Relaxed structures from a DFT study of interstitial H near the interface of HfO2 on Si(001)

They can include metastable forms and reference structures, such as a clean host or a free molecule. Learned potentials proposed many of the starting structures, and made any amorphous part.

A periodic cell (H5Hf39O90Si104, charge -1), relaxed in r2SCAN:
238
Lattice="10.8885 0 0 0 10.8885 0 -0.3885 -0.5417 31.6355" pbc="T T T"
O 1.278 9.305 0.165
O 1.185 4.078 0.345
Si 5.234 10.647 0.297
Si 0.146 10.47 0.421
Si 2.438 3.05 0.547
Si 8.21 7.812 0.472
Si 7.44 3.143 0.725
Si 5.851 4.957 0.731
Si 10.859 5.126 0.671
H 9.303 6.836 0.724
Si 2.357 8.193 0.693
Si 1.252 1.287 1.687
Si 6.474 1.275 1.746
Si 9.315 9.48 1.725
Si 9.28 3.991 1.944
Si 3.99 4.094 1.933
Si 6.701 6.763 1.931
Si 3.888 9.488 1.87
Si 1.117 6.711 1.969
Si 7.963 -0.028 3.072
Si 10.723 2.572 3.142
Si 2.533 -0.018 3.197
Si 5.267 8.117 3.196
Si 10.632 8.146 3.213
Si 5.22 2.61 3.254
Si 2.582 5.422 3.267
Si 8.019 5.416 3.33
Si 9.329 1.271 4.519
Si 1.185 3.993 4.526
Si 1.154 9.489 4.547
Si 6.649 9.497 4.511
Si 3.872 1.292 4.622
Si 6.616 4 4.589
Si 3.914 6.789 4.609
Si 9.375 6.778 4.646
Si 5.286 -0.065 5.916
Si 10.676 -0.063 5.918
Si 8.004 2.649 5.917
Si 2.52 2.674 5.947
Si 5.259 5.385 5.942
Si 10.753 5.379 5.925
Si 2.526 8.141 5.93
Si 7.976 8.148 5.93
Si 1.148 1.31 7.278
Si 6.635 1.3 7.295
Si 3.889 4.035 7.312
Si 9.363 4.03 7.265
Si 1.199 6.75 7.308
Si 6.624 6.772 7.278
Si 3.908 9.482 7.278
Si 9.335 9.479 7.314
Si 2.54 -0.039 8.613
Si 10.707 2.684 8.646
Si 8.007 5.411 8.607
Si 5.252 8.114 8.642
Si 7.982 -0.051 8.683
Si 5.269 2.669 8.655
Si 2.55 5.4 8.691
Si 10.703 8.11 8.658
Si 3.876 1.307 10.004
Si 9.356 1.335 10.013
Si 1.171 4.027 10.038
Si 6.651 4.069 9.972
Si 9.345 6.739 10.02
Si 3.928 6.762 10.039
Si 1.204 9.487 9.984
Si 6.593 9.469 10.026
Si -0.135 -0.021 11.338
Si 8.011 2.739 11.343
Si 5.217 -0.049 11.378
Si 2.538 2.663 11.396
Si 5.301 5.385 11.378
Si 10.713 5.398 11.405
Si 2.555 8.141 11.364
Si 7.941 8.073 11.364
Si 6.574 1.418 12.623
Si 9.348 9.484 12.588
Si 3.93 4.024 12.726
Si 1.232 6.764 12.725
Si 1.188 1.312 12.795
Si 9.355 4.05 12.795
Si 6.617 6.717 12.811
Si 3.873 9.476 12.791
Si 7.982 0.038 13.808
Si 10.684 8.143 13.965
Si 5.269 2.691 14.133
Si 2.64 5.41 14.092
Si 5.214 8.078 14.144
Si 2.537 -0.039 14.197
Si -0.132 2.719 14.168
Si 7.991 5.363 14.211
Si 6.678 9.589 15.154
Si 9.235 1.313 15.301
Si 9.46 6.763 15.419
Si 1.113 9.415 15.439
Si 1.304 4.091 15.511
Si 3.959 1.302 15.562
Si 6.588 4.021 15.613
Si 3.915 6.719 15.64
Si 8.105 8.341 16.444
Si 10.319 10.6 16.568
Si 5.549 -0.013 16.748
Si 0.33 5.861 16.724
Si 1.977 7.612 16.665
Si 7.682 2.292 16.788
Si 2.903 2.962 16.881
Si 5.134 5.205 17.114
O 9.172 9.484 17.203
O 6.636 1.106 17.326
O 6.965 7.65 17.331
O 4.019 4.017 17.563
O 10.572 0.433 18.024
H 8.386 2.835 17.976
O 4.996 9.897 17.957
H 2.164 8.037 18.071
O -0.023 5.417 18.234
O 2.315 2.318 18.256
O 5.715 5.763 18.539
Hf 5.968 8.013 19.046
Hf 9.214 10.248 19.32
O 7.711 8.993 19.398
Hf 0.985 1.419 19.468
O 1.668 10.315 19.533
O 3.904 7.913 19.579
Hf 3.675 10.026 19.707
O 10.556 2.855 19.775
O 8.569 6.16 19.847
O 8.075 0.922 19.886
O 4.329 1.09 19.918
O 5.977 3.038 20.042
Hf 10.106 4.874 19.987
Hf 3.944 3.199 20.234
O 10.108 8.761 20.31
O 2.485 4.591 20.483
Hf 6.831 4.974 20.471
O 5.492 9.75 20.616
O 8.502 3.795 20.684
O 10.478 0.396 20.782
Hf 6.238 0.921 20.78
O 6.515 7.145 20.754
O 2.087 2.004 21.059
O 4.818 5.088 21.069
Hf 3.334 6.646 21.148
Hf 8.379 7.873 21.188
Hf 9.204 2.022 21.398
O 0.352 5.309 21.545
Hf 0.857 9.606 21.478
O 1.522 7.673 21.574
O 2.949 10.091 21.627
O 7.647 9.904 21.872
O 7.303 1.956 22.199
O 4.044 2.918 22.251
Hf 1.672 3.85 22.298
O 4.423 7.697 22.335
O 9.142 6.378 22.421
O -0.221 2.864 22.546
O 6.905 4.965 22.517
O 5.231 0.491 22.632
Hf 3.189 0.887 22.751
Hf 5.706 9.139 22.771
O 3.033 5.477 22.939
O 10.202 8.773 22.863
Hf 0.167 6.798 23.008
O 1.081 -0.188 23.235
Hf 5.014 4.588 23.251
O 7.427 7.991 23.256
O 9.237 0.8 23.389
O 2.045 2.299 23.68
Hf 8.628 9.791 23.726
Hf 7.845 6.036 24.047
Hf 0.21 1.528 24.086
Hf 6.775 1.517 24.119
O 0.873 5.082 24.064
O 1.644 7.769 24.336
O 5.944 3.271 24.424
O 6.688 10.384 24.392
O 3.3 -0.227 24.476
O 5.754 6.034 24.543
O 9.943 6.695 24.843
O 4.985 8.616 24.761
Hf 2.63 6.052 24.982
O 3.673 4.299 25.09
O 8.565 4.447 25.235
Hf 1.641 9.611 25.263
O 0.27 2.909 25.531
O 5.134 1.343 25.596
O 8.837 9.639 25.713
O 0.717 0.444 25.776
O 7.991 1.538 25.765
Hf 10.548 4.855 25.778
O 7.675 7.066 25.869
Hf 4.758 10.289 25.912
Hf 5.717 7.319 26.159
Hf 4.423 3.037 26.38
O 3.703 6.876 26.497
O 1.447 5.729 26.572
Hf 9.431 7.806 26.595
O 0.337 8.778 26.706
O 3.017 9.527 26.765
Hf 7.838 3.297 26.88
O 5.984 4.207 26.906
O 6.218 9.244 27.044
Hf 7.989 -0.154 27.345
O 2.551 2.722 27.311
Hf 0.499 1.852 27.35
O 9.822 3.409 27.36
O 9.923 6.03 27.509
O 4.485 0.323 27.93
O 9.808 0.546 27.859
O 7.087 1.689 28.029
Hf 2.477 6.762 28.187
O 6.147 6.764 28.18
O 8.925 8.946 28.227
O 1.428 0.266 28.528
O 7.867 4.319 28.743
O 3.755 5.299 28.674
Hf -0.085 9.776 28.709
O 4.754 2.957 28.76
Hf 3.09 9.964 28.823
Hf 5.916 4.906 28.896
Hf 10.201 4.647 28.998
O 1.575 8.517 29.013
O 0.603 3 29.077
Hf 2.574 3.645 29.132
O 4.196 8.308 29.073
O 6.889 -0.466 29.223
O 1.289 5.41 29.188
Hf 5.613 1.163 29.275
Hf 6.267 8.47 29.391
O 7.544 7.329 30.505
O 10.216 10.288 30.545
O 4.221 -0.031 30.556
O 2.808 2.478 30.746
O 5.397 4.86 30.812
H 7.287 2.309 30.878
O 9.835 4.962 30.877
H 2.635 6.988 31.171
O 5.788 8.948 31.342

A periodic cell (H5Hf39O90Si104, net moment 1 μB), relaxed in r2SCAN:
238
Lattice="10.8885 0 0 0 10.8885 0 -0.3885 -0.5417 31.6355" pbc="T T T"
O 1.34 9.338 0.171
O 1.191 4.127 0.3
Si 7.62 8.461 0.359
Si 0.172 10.47 0.403
Si 5.352 10.75 0.403
Si 2.429 3.078 0.541
Si 7.481 3.156 0.727
Si 5.882 4.953 0.704
Si 10.866 5.173 0.663
Si 2.404 8.201 0.679
H 8.305 6.649 1.173
Si 1.268 1.296 1.677
Si 9.325 9.479 1.702
Si 6.541 1.338 1.845
Si 9.319 3.996 1.95
Si 4.011 4.114 1.924
Si 6.841 6.739 1.851
Si 3.967 9.473 1.854
Si 1.149 6.733 1.963
Si 8.024 -0.016 3.114
Si 10.756 2.576 3.149
Si 2.574 -0.025 3.168
Si 5.343 8.113 3.211
Si 10.622 8.125 3.192
Si 5.22 2.643 3.29
Si 2.607 5.436 3.267
Si 8.043 5.367 3.377
Si 9.376 1.287 4.549
Si 1.215 4.001 4.528
Si 1.165 9.49 4.513
Si 6.692 9.506 4.531
Si 3.883 1.286 4.624
Si 6.614 3.999 4.639
Si 3.951 6.79 4.611
Si 9.386 6.773 4.655
Si 5.304 -0.063 5.921
Si 10.715 -0.064 5.925
Si 8.023 2.645 5.939
Si 10.775 5.378 5.929
Si 2.54 8.145 5.912
Si 8.001 8.146 5.95
Si 2.538 2.673 5.953
Si 5.272 5.396 5.974
Si 1.173 1.312 7.289
Si 6.653 1.294 7.308
Si 3.905 4.032 7.324
Si 9.383 4.034 7.274
Si 1.221 6.753 7.305
Si 6.644 6.779 7.297
Si 3.92 9.482 7.273
Si 9.367 9.48 7.32
Si 2.561 -0.04 8.62
Si 8.026 5.411 8.618
Si 5.263 8.118 8.648
Si 8.002 -0.057 8.69
Si 5.288 2.666 8.664
Si 10.723 2.682 8.653
Si 2.563 5.399 8.696
Si 10.727 8.108 8.664
Si 3.894 1.305 10.012
Si 9.372 1.334 10.019
Si 1.186 4.027 10.044
Si 6.669 4.066 9.979
Si 9.365 6.739 10.027
Si 3.943 6.76 10.043
Si 1.223 9.486 9.99
Si 6.608 9.468 10.031
Si -0.12 -0.023 11.342
Si 8.026 2.735 11.35
Si 5.234 -0.052 11.385
Si 2.552 2.66 11.4
Si 5.315 5.382 11.382
Si 10.728 5.394 11.412
Si 2.571 8.137 11.37
Si 7.954 8.069 11.367
Si 6.587 1.415 12.63
Si 9.361 9.482 12.589
Si 3.944 4.021 12.73
Si 1.246 6.759 12.73
Si 1.201 1.31 12.799
Si 9.37 4.046 12.8
Si 6.631 6.713 12.813
Si 3.888 9.472 12.795
Si 7.993 0.033 13.81
Si 10.695 8.139 13.963
Si 5.278 2.685 14.139
Si 2.652 5.403 14.099
Si 5.226 8.072 14.146
Si 2.549 -0.042 14.199
Si -0.12 2.713 14.173
Si 8.002 5.357 14.213
Si 6.688 9.585 15.155
Si 9.242 1.311 15.304
Si 9.473 6.758 15.416
Si 1.124 9.41 15.437
Si 1.315 4.083 15.52
Si 3.967 1.296 15.57
Si 6.599 4.014 15.615
Si 3.926 6.715 15.643
Si 8.118 8.335 16.438
Si 10.33 10.595 16.561
Si 0.341 5.858 16.72
Si 1.987 7.609 16.665
Si 5.557 -0.022 16.752
Si 7.687 2.284 16.794
Si 2.914 2.957 16.895
Si 5.145 5.198 17.109
O 9.183 9.479 17.203
O 6.642 1.098 17.334
O 6.981 7.643 17.332
O 4.033 4.012 17.577
O 10.584 0.429 18.021
H 8.386 2.831 17.983
O 5.003 9.886 17.963
H 2.164 8.038 18.07
O -0.017 5.414 18.231
O 2.347 2.322 18.29
O 5.73 5.758 18.535
Hf 5.967 8.005 19.03
Hf 9.22 10.239 19.307
O 7.706 8.994 19.401
Hf 0.986 1.405 19.463
O 1.665 10.301 19.539
O 3.901 7.896 19.574
Hf 3.669 10.007 19.704
O 10.565 2.847 19.783
O 8.57 6.16 19.843
O 8.079 0.91 19.879
O 4.324 1.069 19.926
O 5.967 3.022 20.027
Hf 10.106 4.868 19.973
Hf 3.934 3.177 20.201
O 10.105 8.752 20.302
Hf 6.821 4.964 20.441
O 2.473 4.566 20.48
O 5.48 9.734 20.621
O 8.496 3.786 20.659
O 6.509 7.137 20.743
O 10.478 0.386 20.782
Hf 6.241 0.903 20.77
O 2.08 1.978 21.068
O 4.807 5.07 21.05
Hf 3.33 6.628 21.134
Hf 8.374 7.86 21.167
Hf 9.201 2.019 21.382
O 0.343 5.293 21.543
Hf 0.852 9.592 21.477
O 1.515 7.659 21.575
O 2.944 10.081 21.634
O 7.617 9.917 21.879
O 7.299 1.954 22.179
O 4.042 2.893 22.238
Hf 1.658 3.825 22.283
O 4.413 7.681 22.325
O 9.134 6.366 22.412
O 6.894 4.958 22.492
O 5.235 0.482 22.641
O -0.229 2.842 22.555
Hf 3.191 0.883 22.741
Hf 5.691 9.128 22.749
O 10.181 8.755 22.85
O 3.029 5.45 22.93
Hf 0.156 6.784 22.998
Hf 5.011 4.546 23.22
O 7.411 7.983 23.239
O 1.067 -0.226 23.26
O 9.218 0.79 23.39
O 2.035 2.277 23.682
Hf 8.617 9.777 23.71
Hf 7.831 6.029 24.012
Hf 0.203 1.5 24.088
Hf 6.778 1.508 24.091
O 0.861 5.062 24.059
O 1.634 7.752 24.342
O 5.987 3.271 24.406
O 6.674 10.375 24.429
O 3.293 -0.232 24.491
O 5.721 6.017 24.507
O 4.961 8.612 24.748
O 9.932 6.681 24.836
Hf 2.616 6.015 24.947
O 3.662 4.262 25.087
O 8.547 4.444 25.205
Hf 1.651 9.599 25.264
O 0.247 2.884 25.538
O 5.125 1.356 25.582
O 8.866 9.641 25.7
O 0.718 0.422 25.796
O 7.998 1.54 25.755
Hf 10.516 4.829 25.766
O 7.647 7.066 25.837
Hf 4.777 10.296 25.89
Hf 5.671 7.279 26.093
Hf 4.384 3.016 26.402
O 1.411 5.684 26.545
O 3.658 6.856 26.488
Hf 9.404 7.794 26.57
O 0.346 8.727 26.734
Hf 7.795 3.32 26.837
O 3.048 9.512 26.784
O 5.936 4.223 26.887
O 6.225 9.225 27.041
Hf 8.008 -0.102 27.296
O 2.505 2.72 27.336
Hf 0.478 1.852 27.359
O 9.773 3.404 27.355
O 9.891 6.016 27.508
O 4.488 0.353 27.93
O 9.814 0.523 27.867
O 7.084 1.735 27.998
Hf 2.331 6.699 28.118
O 6.116 6.765 28.109
O 8.89 8.923 28.212
O 1.427 0.248 28.549
O 4.727 2.981 28.744
O 7.825 4.353 28.731
O 3.675 5.324 28.686
Hf -0.076 9.744 28.685
Hf 3.117 9.963 28.806
Hf 5.857 4.92 28.87
Hf 10.091 4.645 29.018
O 1.639 8.492 29.003
O 0.534 3 29.091
Hf 2.508 3.65 29.149
O 6.935 -0.403 29.168
O 1.197 5.395 29.179
O 4.378 8.479 29.237
Hf 6.36 8.519 29.167
Hf 5.63 1.198 29.263
O 7.465 7.381 30.488
O 10.218 10.233 30.524
O 4.401 0.018 30.637
O 2.789 2.463 30.735
O 5.373 4.849 30.789
H 7.315 2.259 30.889
O 9.779 5.089 30.92
H 2.645 6.979 31.148
O 6.106 9.113 31.498

A periodic cell (H5Hf39O90Si104, charge +1), relaxed in r2SCAN:
238
Lattice="10.8885 0 0 0 10.8885 0 -0.3885 -0.5417 31.6355" pbc="T T T"
O 1.422 9.379 0.134
O 6.613 9.668 0.068
Si 7.927 8.707 0.238
O 1.214 4.151 0.285
Si 0.251 10.499 0.381
Si 2.418 3.062 0.54
Si 5.493 10.825 0.534
Si 0.001 5.197 0.645
Si 5.865 4.883 0.7
Si 2.474 8.238 0.662
Si 7.53 3.152 0.753
H 7.463 7.357 1.077
Si 1.284 1.314 1.695
Si 9.476 9.551 1.788
Si 4.01 4.065 1.928
Si 1.207 6.755 1.934
Si 4.003 9.528 1.859
Si 6.645 1.376 1.969
Si 9.356 4.025 1.956
Si 6.586 6.562 2.138
Si 2.606 0.003 3.184
Si 8.095 -0.003 3.195
Si 10.777 2.598 3.168
Si 10.712 8.118 3.23
Si 5.263 2.669 3.34
Si 2.637 5.442 3.258
Si 5.306 8.163 3.269
Si 8.12 5.384 3.417
Si 1.248 4.016 4.539
Si 1.216 9.518 4.546
Si 9.435 1.31 4.605
Si 3.949 6.794 4.644
Si 6.733 9.508 4.569
Si 3.914 1.304 4.652
Si 6.656 4.026 4.673
Si 9.438 6.802 4.695
Si 5.335 -0.051 5.944
Si 2.563 8.157 5.95
Si 10.765 -0.049 5.965
Si 2.569 2.691 5.973
Si 8.053 2.658 5.973
Si 5.305 5.421 5.999
Si 10.814 5.387 5.953
Si 8.038 8.158 5.986
Si 1.214 1.329 7.321
Si 6.678 1.305 7.333
Si 3.936 4.047 7.343
Si 9.416 4.048 7.299
Si 1.246 6.763 7.336
Si 6.675 6.793 7.327
Si 3.954 9.492 7.298
Si 9.4 9.499 7.348
Si 2.595 -0.03 8.644
Si 8.053 5.419 8.641
Si 8.028 -0.045 8.712
Si 5.311 2.676 8.684
Si 10.752 2.693 8.675
Si 2.593 5.409 8.717
Si 5.292 8.13 8.674
Si 10.751 8.117 8.689
Si 3.921 1.314 10.034
Si 9.396 1.345 10.038
Si 6.693 4.074 9.996
Si 9.388 6.748 10.048
Si 1.249 9.495 10.007
Si 1.212 4.037 10.063
Si 3.969 6.769 10.062
Si 6.634 9.48 10.053
Si -0.099 -0.016 11.354
Si 5.255 -0.044 11.403
Si 2.572 2.667 11.417
Si 8.046 2.741 11.365
Si -0.14 5.4 11.428
Si 5.336 5.387 11.396
Si 2.592 8.143 11.385
Si 7.973 8.075 11.385
Si 6.604 1.423 12.643
Si 9.38 9.489 12.598
Si 3.963 4.027 12.742
Si 1.266 6.764 12.742
Si 1.219 1.315 12.811
Si 9.388 4.051 12.812
Si 6.648 6.717 12.827
Si 3.906 9.477 12.807
Si 8.007 0.036 13.816
Si 10.71 8.142 13.968
Si 5.292 2.688 14.149
Si 2.668 5.406 14.108
Si 2.564 -0.039 14.207
Si -0.106 2.716 14.182
Si 8.015 5.356 14.223
Si 5.238 8.072 14.155
Si 6.697 9.587 15.156
Si 9.251 1.315 15.307
Si 9.485 6.76 15.416
Si 1.139 9.412 15.44
Si 1.327 4.085 15.525
Si 3.978 1.299 15.577
Si 6.612 4.011 15.625
Si 3.937 6.718 15.651
Si 8.122 8.33 16.434
Si 10.336 10.592 16.551
Si 0.352 5.862 16.717
Si 1.996 7.612 16.668
Si 5.564 -0.025 16.753
Si 7.696 2.279 16.803
Si 2.921 2.956 16.9
Si 5.151 5.194 17.108
O 9.189 9.476 17.196
O 6.651 1.09 17.341
O 6.984 7.638 17.326
O 4.038 4.011 17.588
O 10.581 0.432 18.01
H 8.4 2.82 17.99
O 5 9.878 17.959
H 2.162 8.044 18.073
O -0.013 5.414 18.225
O 2.361 2.323 18.303
O 5.737 5.755 18.534
Hf 5.959 7.997 19.018
Hf 9.213 10.23 19.285
Hf 0.975 1.393 19.446
O 7.695 8.991 19.396
O 1.648 10.285 19.523
O 3.888 7.875 19.56
Hf 3.65 9.985 19.683
O 10.559 2.837 19.774
O 8.558 6.157 19.825
O 8.07 0.896 19.864
O 4.306 1.047 19.925
Hf 10.091 4.858 19.949
O 5.949 3.009 19.999
Hf 3.919 3.158 20.162
O 10.097 8.738 20.273
Hf 6.803 4.955 20.414
O 2.455 4.544 20.464
O 8.477 3.776 20.627
O 5.457 9.711 20.608
Hf 6.229 0.88 20.748
O 6.497 7.135 20.739
O 10.467 0.374 20.77
O 4.788 5.052 21.026
O 2.063 1.956 21.059
Hf 3.306 6.6 21.106
Hf 8.37 7.843 21.144
Hf 9.184 2.012 21.355
O 0.324 5.272 21.524
Hf 0.832 9.57 21.45
O 1.491 7.638 21.558
O 2.92 10.068 21.619
O 7.577 9.917 21.875
O 7.28 1.95 22.147
O 4.034 2.869 22.214
Hf 1.635 3.797 22.257
O 4.384 7.654 22.303
O 9.107 6.339 22.393
O -0.249 2.82 22.543
O 6.871 4.949 22.466
O 5.23 0.466 22.626
Hf 3.191 0.877 22.704
Hf 5.666 9.094 22.715
O 10.135 8.725 22.813
O 3.01 5.417 22.912
Hf 0.13 6.757 22.973
Hf 4.997 4.512 23.19
O 7.388 7.97 23.23
O 1.02 -0.285 23.266
O 9.183 0.778 23.377
O 2.013 2.241 23.66
Hf 8.59 9.758 23.682
O 0.829 5.034 24.036
Hf 7.796 6.015 23.986
Hf 0.181 1.472 24.066
Hf 6.766 1.499 24.052
O 1.607 7.71 24.324
O 6.015 3.268 24.38
O 6.628 10.366 24.446
O 3.276 -0.257 24.457
O 5.679 5.99 24.484
O 4.937 8.573 24.722
O 9.898 6.659 24.813
Hf 2.587 5.965 24.916
O 3.634 4.209 25.068
O 8.51 4.429 25.175
Hf 1.62 9.577 25.198
O 5.088 1.362 25.545
O 0.21 2.855 25.519
O 7.98 1.531 25.733
Hf 10.469 4.797 25.736
O 8.839 9.624 25.669
O 0.71 0.403 25.783
O 7.603 7.031 25.838
Hf 4.791 10.285 25.818
Hf 5.62 7.236 26.068
Hf 4.327 2.983 26.408
O 1.369 5.61 26.513
O 3.614 6.793 26.485
Hf 9.374 7.773 26.531
O 0.32 8.71 26.7
O 3.052 9.443 26.711
Hf 7.736 3.317 26.799
O 5.869 4.211 26.877
O 6.19 9.195 27.019
Hf 7.995 -0.086 27.25
Hf 0.438 1.834 27.334
O 2.458 2.697 27.346
O 9.718 3.384 27.329
O 9.863 5.997 27.489
O 4.45 0.35 27.903
O 9.795 0.497 27.854
O 7.067 1.743 27.972
Hf 2.232 6.613 28.077
O 6.028 6.753 28.122
O 8.868 8.911 28.17
O 1.399 0.207 28.527
O 7.773 4.363 28.71
O 3.605 5.301 28.729
Hf -0.114 9.708 28.654
Hf 3.064 9.901 28.65
O 4.69 2.976 28.774
Hf 5.788 4.894 28.864
O 1.624 8.424 28.94
Hf 10.009 4.616 28.998
O 6.949 -0.399 29.123
O 0.464 2.96 29.084
Hf 6.38 8.54 29.072
Hf 5.604 1.178 29.243
Hf 2.436 3.61 29.163
O 1.123 5.344 29.175
O 4.448 8.661 29.379
O 7.672 7.577 30.408
O 10.211 10.195 30.519
O 2.749 2.411 30.728
O 4.664 0.208 30.824
O 5.445 4.918 30.828
H 7.378 2.228 30.933
O 9.748 5.084 30.922
H 2.727 7.008 31.143

A periodic cell (H5Hf39O90Si104, charge +1), relaxed in r2SCAN:
238
Lattice="10.8885 0 0 0 10.8885 0 -0.3885 -0.5417 31.6355" pbc="T T T"
O 1.498 9.419 0.122
O 6.636 9.627 0.112
O 1.272 4.198 0.266
Si 7.41 8.194 0.287
Si 0.316 10.522 0.377
Si 2.458 3.091 0.54
Si 0.038 5.221 0.633
Si 5.535 10.811 0.559
Si 5.881 4.917 0.706
Si 2.528 8.265 0.676
Si 7.559 3.185 0.753
H 8.888 8.68 0.88
Si 1.318 1.35 1.699
Si 9.395 4.049 1.942
Si 4.046 4.083 1.938
Si 1.242 6.782 1.933
Si 4.034 9.55 1.898
Si 9.644 9.638 1.928
Si 6.686 1.394 1.959
Si 6.688 6.728 1.959
Si 2.638 0.039 3.195
Si 8.103 0.008 3.211
Si 10.799 2.62 3.17
Si 5.303 2.686 3.338
Si 2.662 5.455 3.258
Si 8.145 5.476 3.321
Si 5.337 8.15 3.265
Si 10.805 8.134 3.302
Si 1.272 4.034 4.54
Si 9.465 1.326 4.607
Si 6.705 4.093 4.616
Si 3.975 6.807 4.643
Si 6.745 9.506 4.573
Si 1.284 9.557 4.59
Si 3.951 1.332 4.658
Si 9.458 6.815 4.692
Si 5.361 -0.036 5.945
Si 8.075 2.702 5.943
Si 10.791 -0.027 5.978
Si 2.596 2.712 5.974
Si -0.058 5.399 5.952
Si 5.337 5.435 5.984
Si 2.611 8.171 5.969
Si 8.066 8.173 5.988
Si 6.704 1.338 7.314
Si 1.242 1.351 7.326
Si 3.966 4.067 7.337
Si 9.438 4.06 7.298
Si 1.265 6.781 7.332
Si 6.699 6.806 7.324
Si 3.991 9.509 7.312
Si 9.422 9.516 7.35
Si 2.617 -0.017 8.646
Si 8.073 5.43 8.637
Si 8.047 -0.019 8.7
Si 5.332 2.691 8.679
Si 10.772 2.708 8.677
Si 2.614 5.424 8.709
Si 5.322 8.142 8.679
Si 10.77 8.13 8.689
Si 3.941 1.329 10.032
Si 9.415 1.359 10.035
Si 6.711 4.087 9.993
Si 9.405 6.76 10.045
Si 1.267 9.508 10.006
Si 6.657 9.5 10.049
Si 1.233 4.053 10.059
Si 3.986 6.783 10.059
Si -0.085 -0.006 11.351
Si 5.27 -0.034 11.4
Si 2.587 2.678 11.413
Si 8.06 2.751 11.361
Si -0.125 5.411 11.424
Si 5.35 5.396 11.392
Si 7.99 8.087 11.38
Si 2.606 8.153 11.382
Si 6.616 1.433 12.639
Si 9.394 9.499 12.596
Si 3.977 4.036 12.739
Si 1.278 6.774 12.738
Si 1.231 1.325 12.806
Si 9.4 4.06 12.807
Si 6.66 6.727 12.821
Si 3.918 9.487 12.803
Si 8.015 0.042 13.812
Si -0.169 8.149 13.965
Si 5.3 2.693 14.146
Si 2.676 5.412 14.104
Si 5.245 8.077 14.149
Si 2.571 -0.033 14.202
Si -0.099 2.721 14.177
Si 8.023 5.361 14.216
Si 6.702 9.593 15.15
Si 9.257 1.319 15.303
Si 9.49 6.765 15.408
Si 1.145 9.418 15.437
Si 1.332 4.091 15.518
Si 3.982 1.304 15.572
Si 6.619 4.016 15.62
Si 3.943 6.723 15.647
Si 8.12 8.329 16.426
Si 10.335 10.591 16.545
Si 5.564 -0.024 16.748
Si 0.354 5.866 16.71
Si 2 7.616 16.663
Si 7.698 2.28 16.799
Si 2.92 2.957 16.894
Si 5.152 5.194 17.101
O 9.188 9.473 17.188
O 6.652 1.091 17.334
O 6.98 7.635 17.314
O 4.038 4.011 17.584
O 4.997 9.876 17.95
O 10.572 0.429 18.005
H 8.4 2.819 17.988
H 2.161 8.046 18.068
O -0.016 5.414 18.215
O 2.357 2.323 18.297
O 5.736 5.753 18.527
Hf 5.954 7.99 19.01
Hf 9.205 10.221 19.278
Hf 0.967 1.384 19.436
O 7.69 8.98 19.387
O 3.881 7.866 19.549
O 1.638 10.276 19.514
Hf 3.64 9.974 19.674
O 10.551 2.829 19.764
O 8.546 6.149 19.816
O 8.055 0.883 19.855
O 4.289 1.038 19.913
Hf 10.079 4.85 19.933
O 5.936 2.997 19.988
Hf 3.903 3.15 20.146
O 10.089 8.728 20.266
Hf 6.792 4.949 20.404
O 2.437 4.532 20.45
O 8.465 3.764 20.606
O 5.45 9.707 20.595
Hf 6.212 0.882 20.735
O 6.488 7.131 20.736
O 10.456 0.365 20.763
O 4.773 5.041 21.009
O 2.048 1.944 21.05
Hf 3.29 6.587 21.092
Hf 8.362 7.837 21.143
Hf 9.171 2.004 21.339
Hf 0.819 9.556 21.441
O 0.306 5.26 21.512
O 1.476 7.625 21.55
O 2.909 10.057 21.611
O 7.578 9.889 21.869
O 7.272 1.938 22.134
O 4.018 2.855 22.197
Hf 1.616 3.782 22.242
O 4.37 7.64 22.286
O 9.09 6.322 22.387
O -0.27 2.805 22.536
O 6.858 4.934 22.451
O 5.219 0.457 22.616
Hf 3.18 0.869 22.694
Hf 5.657 9.077 22.695
O 10.116 8.707 22.806
O 2.992 5.398 22.897
Hf 0.111 6.741 22.966
Hf 4.982 4.491 23.174
O 7.373 7.951 23.233
O 0.998 -0.305 23.259
O 9.156 0.763 23.387
O 1.995 2.229 23.647
Hf 8.573 9.738 23.688
Hf 6.766 1.483 24.042
O 0.808 5.012 24.022
Hf 7.781 5.992 23.978
Hf 0.164 1.455 24.057
O 6.004 3.247 24.349
O 1.583 7.691 24.315
O 6.613 10.35 24.431
O 3.247 -0.251 24.454
O 5.659 5.973 24.461
O 4.905 8.573 24.689
O 9.878 6.635 24.809
Hf 2.566 5.939 24.898
O 3.623 4.191 25.063
O 8.492 4.402 25.172
Hf 1.595 9.56 25.184
O 0.193 2.831 25.514
O 5.087 1.353 25.552
O 7.956 1.504 25.743
Hf 10.451 4.77 25.727
O 8.809 9.594 25.682
O 0.681 0.38 25.777
O 7.58 7.006 25.829
Hf 4.771 10.277 25.797
Hf 5.591 7.228 26.029
Hf 4.306 2.964 26.414
O 1.351 5.58 26.497
O 3.585 6.786 26.455
Hf 9.348 7.742 26.53
O 0.29 8.693 26.694
O 3.031 9.424 26.691
Hf 7.723 3.292 26.804
O 5.862 4.182 26.869
O 6.162 9.179 26.992
Hf 7.966 -0.108 27.255
Hf 0.415 1.806 27.333
O 2.43 2.667 27.34
O 9.707 3.354 27.33
O 9.852 5.967 27.482
O 4.426 0.326 27.904
O 9.773 0.454 27.858
O 7.07 1.723 27.996
Hf 2.213 6.584 28.052
O 5.958 6.737 28.058
O 8.839 8.845 28.203
O 1.372 0.175 28.526
Hf 3.032 9.876 28.622
O 4.671 2.952 28.736
O 7.763 4.354 28.704
O 3.588 5.274 28.693
Hf -0.141 9.67 28.657
Hf 5.779 4.891 28.851
O 1.604 8.39 28.924
Hf 10.002 4.591 28.996
Hf 6.337 8.502 29.043
O 6.92 -0.439 29.107
O 0.45 2.93 29.089
Hf 5.587 1.158 29.241
Hf 2.426 3.585 29.156
O 1.112 5.316 29.159
O 4.425 8.657 29.38
O 7.272 7.231 30.412
O 10.211 10.163 30.535
O 2.766 2.39 30.722
O 5.364 4.819 30.796
O 4.716 0.204 30.854
H 7.396 2.259 30.934
O 9.768 5.104 30.916
H 2.787 7.026 31.166
